stibnite antimony sulfide, Sb-site As, on the 4c site with 5 S neighbours at a mean 2.70 Å; r²SCAN+rVV10; Bader charge of the As atom (defect charge +2) 0.90 e; Bader charge of the As atom (defect charge 0) 0.90 e; Bader charge of the As atom (defect charge -2) 0.50 e